At the rev-vdW-DF2 level, As_Ti defect at a depth of 1.3 Å in Si-terminated C49-TiSi2(021) (cell axes a < c < b, As moves off the lattice site on relaxation) (remark: this method missed its lab check on pure metals; the real surface would probably be partly covered by its own adatoms; metastable, as the impurity lies lower away from the site) shows an E_form(As_Ti) with respect to AsH3(g) − 3/2 H2(g) and solid Ti of 1.57 eV. According to r²SCAN+rVV10 on rescaled rev-vdW-DF2 geometries, Co/Si-terminated CoSi2(110) with one Si atom 3.8 Å below the surface replaced by Nb (remark: the same calculation in rev-vdW-DF2 missed its lab check on pure metals) has a substitution energy of Nb for Si relative to bulk Nb and bulk Si of 0.58 eV. According to PBEsol on r²SCAN geometries, K on Ti's site in amorphous Ru50Ti50 (mean over sites) (remark: not checked against measurements; a learned potential made the glass; only 1 site gave a value) has an energy of substitution with K and Ti chemical potentials taken from the bulk elements of 5.43 eV. At the r²SCAN level, K substituting for W in amorphous W64B20N16 (site average) (remark: not checked against measurements; a learned potential made the glass) shows an energy of substitution with K and W chemical potentials taken from the bulk elements of 4.85 eV. At the rev-vdW-DF2 level, Mg_Mo defect 4.6 Å beneath the Si-terminated hexagonal MoSi2(10-11) surface (remark: this method missed its lab check on pure metals) shows a substitution energy of Mg for Mo relative to bulk Mg and bulk Mo of 2.56 eV. According to r²SCAN, Pt on W's site in amorphous Ta40W35Si25 (mean over sites) (remark: not checked against measurements; a learned potential made the glass; only 2 sites gave a value) has an energy of substitution with Pt and W chemical potentials taken from the bulk elements of -1.18 eV. At the PBEsol on r²SCAN geometries level, Zn substituting for Ti in amorphous TiB2 (site average) (remark: not checked against measurements; a learned potential made the glass) shows an energy of substitution with Zn and Ti chemical potentials taken from the bulk elements of 2.69 eV. At the rev-vdW-DF2 level, substitutional In on the Ta site 0.6 Å below the N-terminated ε-TaN(10-11) surface (structural relaxation displaces indium from the site) (remark: this method missed its lab check on pure metals) shows an E_form(In_Ta) with respect to InH3(g) − 3/2 H2(g) and solid Ta of -0.87 eV. According to PBEsol on r²SCAN geometries, Re substituting for Ti in amorphous Ti42Si8N50 (site average) (remark: not checked against measurements; a learned potential made the glass) has an energy of substitution with Re and Ti chemical potentials taken from the bulk elements of 3.06 eV. At the RPBE on rescaled rev-vdW-DF2 geometries level, Rh in place of one Si atom in the top plane of the Si/Ti-terminated Ti5Si3(0001) surface (remark: the same calculation in rev-vdW-DF2 missed its lab check on pure metals) shows a substitution energy of Rh for Si relative to bulk Rh and bulk Si of 0.59 eV and an E_segr from a like site at 5.1 Å depth to this site (negative if exothermic) of -0.48 eV. According to RPBE on rescaled rev-vdW-DF2 geometries, substitutional Sc at the Si site 4.2 Å below the Ru/Si-terminated CsCl-type RuSi(110) surface (remark: the same calculation in rev-vdW-DF2 missed its lab check on pure metals) has a substitution energy of Sc for Si relative to bulk Sc and bulk Si of -0.58 eV. According to RPBE on rescaled rev-vdW-DF2 geometries, N-substituted ScSi(010) (Sc-terminated, one Sc → N, site depth 2.6 Å) (setting with b > a > c, off-site relaxation of N) (remark: the same calculation in rev-vdW-DF2 missed its lab check on pure metals) has an E_form(N_Sc) with respect to NH3(g) − 3/2 H2(g) and solid Sc of 3.62 eV.